Calculations on Co(iPr-amd)2 adsorbed on Si-terminated CoSi2(111) precovered with 5.4 Cl per nm² (1.49 nm² cell, iPr-amd: N,N'-diisopropylacetamidinate) with rev-vdW-DF2 (remark: includes a transfer of charge that depends on the cell, and is probably overstated) yield a max. Co-C bond length (adsorbate) of 2.36 Å, a longest carbon-carbon bond length in the adsorbate of 1.53 Å, a max. Co-N bond length (adsorbate) of 1.92 Å and a max. C-N bond length (adsorbate) of 1.47 Å.